formula, space group, method, result
sulvanite Cu₃NbSe₄, -, r2SCAN, E_f -0.61 eV atom⁻¹
Hg₂GeSiP₄, I4̄, perturbation theory (r2SCAN), ε∞ used in AMSET 13.1